Computed values

Y4AsP2 in P2_1/m, As_{P}^{0} defect, 28-atom supercell, referenced to the pure elements; PET-MAD-S 1.6 (machine-learned potential); defect formation energy: 0.2 eV
Ba3Mg4Au4 in Immm, B_{i}^{0} defect, 33-atom supercell, referenced to the pure elements; r2SCAN+SOC (remark: doubtful: it includes the strain energy of another functional's geometry); defect formation energy: 1.7 eV
Ta2WTiC4 in Cmmm, v_{C}^{0} defect (next to 2 Ta, 2 Ti and 2 W), 32-atom supercell, referenced to the pure elements; DFT-PBEsol; defect formation energy: 0.0 eV
FeCoNiAl in F-43m, Al_{Fe}^{0} defect, 32-atom supercell, referenced to the pure elements; DFT-HSE06 (remark: doubtful: it includes the strain energy of another functional's geometry); defect formation energy: -0.8 eV
CdZnS2 in Pmm2, Zn_{Cd}^{0} defect (site 2 of 2), 24-atom supercell, referenced to the pure elements; WC (remark: doubtful: it includes the strain energy of another functional's geometry); defect formation energy: -0.3 eV
Sr4CaAl9 in R-3m, O_{i}^{0} defect, 28-atom supercell, referenced to the pure elements; BLYP (remark: doubtful: it includes the strain energy of another functional's geometry); defect formation energy: -4.6 eV
Pt5AlSn in P4/mmm, neutral Pt interstitial, 28-atom cell, from the pure elements; r2SCAN+SOC (remark: doubtful: it includes the strain energy of another functional's geometry); defect formation energy: 0.3 eV
TiCo6Si5 in P2/m, v_{Si}^{0} defect (8-fold site), 48-atom supercell, referenced to the pure elements; DFT-PBEsol; defect formation energy: 0.5 eV
Ba3SnO in Imma, neutral Ba vacancy (12-fold site), 30-atom cell, from the pure elements; BLYP+D3 (remark: doubtful: it includes the strain energy of another functional's geometry); defect formation energy: 1.8 eV
TiMo7 in R-3m, neutral Mo vacancy (site 3 of 3), 32-atom cell, Ti-rich; DFT-PBEsol (remark: doubtful); defect formation energy: 3.8 eV
CaNiGa4 in Pmma, v_{Ga}^{0} defect (next to 2 Ni), 24-atom supercell, referenced to the pure elements; DFT-PBEsol; defect formation energy: 0.7 eV
HfZrSe2Te2 in P-3m1, neutral Hf-on-Zr antisite, 48-atom cell, from the pure elements; optB88-vdW (remark: doubtful: it includes the strain energy of another functional's geometry); defect formation energy: 0.1 eV
Sr3Cr2O8 in C2, v_{Sr}^{0} defect (8-fold site), 26-atom supercell, referenced to the pure elements; DFT-PBEsol; defect formation energy: 5.0 eV
CaAg2SnS4 in I-42m, neutral Ca interstitial, 32-atom cell, from the pure elements; SG4 (remark: doubtful: it includes the strain energy of another functional's geometry); defect formation energy: -2.2 eV
HfTi3VN5 in Cm, Va_{Ti}^{0} defect (site 3 of 3), 30-atom supercell, referenced to the pure elements; DFT-PBEsol; defect formation energy: 3.4 eV
CoNiCu3Al5 in P4mm, Al_{Co}^{0} defect, 40-atom supercell, referenced to the pure elements; DFT-r2SCAN; defect formation energy: 2.3 eV